With G0W0 with spin-orbit coupling, we obtain for ordered GaSb₀.₅P₀.₅ (I-42d, No. 122) a computed E_g of 1.54 eV.

Calculations on Ni₄VGe (C2/m, No. 12) with r2SCAN yield a computed E_g of 0.00 eV.